DFT results

amorphous In-Ga-Zn-O (In:Ga:Zn = 2:3:1), O atom (bonded to 3 In and 1 Ga; to 4 In without the defect; 2.84 Å from the defect) at interstitial H (charge -1; as H on metal; nearest metals Zn at 1.6 Å, Ga at 1.9 Å, Zn at 2.3 Å, Ga at 2.8 Å and Ga at 3.0 Å) by LAK on r²SCAN geometries (remark: such values missed their lab check; a learned potential made the glass; usually not the lowest form at this charge) → NQCC C_Q for ¹⁷O 1.53 MHz
a-InGaZnO₄, O atom (bonded to 2 In, 1 Ga and 1 Zn; 3.39 Å from the defect) (the lower in coupling of 2 such) at an O vacancy (charge 0; the missing O was bonded to 1 In, 1 Ga and 2 Zn; nearest metals In at 1.7 Å, Zn at 1.9 Å, Zn at 2.1 Å, Ga at 2.6 Å and In at 3.3 Å) by HSE06 on r²SCAN geometries (remark: such values missed their lab check; a learned potential made the glass) → NQCC C_Q for ¹⁷O -2.89 MHz
amorphous In-Ga-Zn-O (In:Ga:Zn = 1:3:2), O atom (bonded to 1 In, 2 Ga and 1 Zn at 1.89 to 2.28 Å), defect-free, melt-quenched sample 4 by r2SCAN (remark: such values missed their lab check; a learned potential made the glass) → NQCC C_Q for ¹⁷O -2.98 MHz, EFG tensor asymmetry 0.66
amorphous In-Ga-Zn-O (In:Ga:Zn = 2:1:1), O atom (bonded to 3 In and 1 Zn at 1.96 to 2.32 Å), defect-free, melt-quenched sample 6 by r²SCAN with semicore states (remark: such values missed their lab check; a learned potential made the glass) → NQCC C_Q for ¹⁷O 2.29 MHz
amorphous In-Ga-Zn-O (In:Ga:Zn = 4:2:3), O atom (bonded to 2 Ga and 2 Zn at 1.83 to 2.42 Å), defect-free, melt-quenched sample 2 by HSE06 on r²SCAN geometries (remark: such values missed their lab check; a learned potential made the glass) → NQCC C_Q for ¹⁷O 2.37 MHz
amorphous Ga-Zn oxide (Ga:Zn = 5:1), O atom (bonded to 2 Ga and 2 Zn; 2.88 Å from the defect) at interstitial H (charge -1; as H on metal; nearest metals Ga at 1.6 Å, Ga at 2.5 Å, Ga at 2.8 Å, Ga at 3.0 Å and Ga at 3.3 Å) by LAK on r²SCAN geometries (remark: such values missed their lab check; a learned potential made the glass; usually not the lowest form at this charge; the sign means little, as η is near 1) → NQCC C_Q for ¹⁷O 2.17 MHz
amorphous In-Ga-Zn oxide (In:Ga:Zn = 3:1:1), O atom (bonded to 3 In and 1 Ga; 2.98 Å from the defect) at an O vacancy holding one H (charge -1; as H on metal; the missing O was bonded to 2 In and 1 Ga; nearest metals Ga at 1.9 Å, In at 2.2 Å, In at 2.5 Å, In at 3.5 Å and In at 3.7 Å) by HSE06 on r²SCAN geometries (remark: such values missed their lab check; a learned potential made the glass; it may ionize in a larger cell; metals trap two of the electrons, and in HSE06 such forms are almost never as stable as charge +1) → NQCC C_Q for ¹⁷O -3.01 MHz
a-In₂O₃, O atom (bonded to 4 In at 2.12 to 2.25 Å), defect-free, melt-quenched sample 4 by LAK on r²SCAN geometries (remark: such values missed their lab check; a learned potential made the glass) → NQCC C_Q for ¹⁷O 1.95 MHz
amorphous In-Ga-Zn oxide (In:Ga:Zn = 5:1:6), O atom (bonded to 2 In and 1 Zn; 3.90 Å from the defect) at interstitial H (charge +1; as a hydroxyl; nearest metals Zn at 2.4 Å, Zn at 2.4 Å, In at 2.5 Å, Zn at 2.8 Å and In at 2.9 Å) by LAK on r²SCAN geometries (remark: such values missed their lab check; a learned potential made the glass) → NQCC C_Q for ¹⁷O 3.98 MHz
amorphous In-Ga-Zn-O (In:Ga:Zn = 10:1:1), O atom (neighbours Ga at 1.87 Å (which has 4 O), In at 2.11 Å (4 O), In at 2.15 Å (5 O); 2.5 Å from the defect) at an O vacancy (charge 0; the missing O was bonded to 3 In; nearest metals In at 1.8 Å, In at 2.3 Å, In at 2.3 Å, In at 3.1 Å and In at 3.6 Å) by r2SCAN (remark: such values missed their lab check; a learned potential made the glass; it may ionize in a larger cell) → NQCC C_Q for ¹⁷O 3.60 MHz, EFG tensor asymmetry 0.56
a-InZnO (In:Zn = 1:3), O atom (bonded to 1 In and 3 Zn; 3.54 Å from the defect) at an O vacancy (charge +2; the missing O was bonded to 3 In and 1 Zn; nearest metals In at 2.0 Å, In at 2.2 Å, In at 2.6 Å, Zn at 2.8 Å and Zn at 2.9 Å) by LAK on r²SCAN geometries (remark: such values missed their lab check; a learned potential made the glass; includes a lasting rearrangement of the glass) → NQCC C_Q for ¹⁷O 2.44 MHz
a-Ga₂O₃, O atom (bonded to 3 Ga; 3.31 Å from the defect) (the lower in coupling of 2 such) at an O vacancy holding one H (charge -1; as H on metal; the missing O was bonded to 3 Ga; nearest metals Ga at 1.7 Å, Ga at 1.9 Å, Ga at 2.3 Å, Ga at 3.4 Å and Ga at 3.6 Å) by HSE06 on r²SCAN geometries (remark: such values missed their lab check; a learned potential made the glass; metals trap two of the electrons, and in HSE06 such forms are almost never as stable as charge +1) → NQCC C_Q for ¹⁷O 5.45 MHz